Calculations on orthorhombic ThVN$_{3}$ (space group Pnma, No. 62) (non-spin-polarized) with r²SCAN yield a calculated bandgap of 0.00 eV.
Calculations on Hf2NbRh2B3 (space group Cmcm) with GGA-PBEsol yield a calculated bandgap of 0.00 eV.
With HSE, we obtain for PuO2(SO4) (space group P-1) a calculated bandgap of 3.39 eV.
With r²SCAN, we obtain for orthorhombic V$_{4}$InB$_{4}$ (space group Pmmn, No. 59) a calculated bandgap of 0.00 eV.
Calculations on tetragonal LaZr$_{2}$VO$_{8}$ (space group I-42m, No. 121) with HSE yield a calculated bandgap of 3.97 eV.
With HSE, we obtain for LaInN2 (space group I-42d) a calculated bandgap of 2.14 eV.
With HSE, we obtain for orthorhombic Rb$_{2}$AgVSe$_{4}$ (space group Fddd, No. 70) a calculated bandgap of 1.55 eV.
Experimentally, SiO2 (phase not stated) has a band gap of 8.8 eV (approximate value). Calculations on SiO2 (space group C2) with r2SCAN+rVV10 yield a calculated bandgap of 6.48 eV.
Experiment gives CdAl2S4 (tetragonal, I-4) a band gap of 4.2 eV (approximate). With HSE, we obtain for trigonal cadmium thioaluminate (space group P-3m1, No. 164) a calculated bandgap of 2.47 eV.
Calculations on triclinic calcium pyroarsenate (space group P-1, No. 2) with HSE yield a calculated bandgap of 5.54 eV.
In experiments on Ga0.5In0.5As (alloy, F-43m), the band gap is 0.81 eV. With HSE, we obtain for tetragonal InGaAs$_{2}$ (space group I-42d, No. 122) a calculated bandgap of 0.77 eV.
Calculations on orthorhombic neodymium aluminate (space group Imma, No. 74) with DD-r2SCANH (remark: 4f levels left out) yield a calculated bandgap of 6.20 eV.
With HSE, we obtain for orthorhombic CsNa$_{2}$As (space group Pmmn, No. 59) a calculated bandgap of 0.77 eV.
Calculations on CsBC7 (space group Pmmm) with r²SCAN yield a calculated bandgap of 0.00 eV.
Calculations on monoclinic NaCuAl$_{2}$S$_{4}$ (space group Pc, No. 7) with r²SCAN yield a calculated bandgap of 2.56 eV.
Calculations on rhombohedral Pb$_{2}$BiTe$_{3}$I (space group R3m, No. 160) with r2SCAN+rVV10 yield a calculated bandgap of 0.28 eV.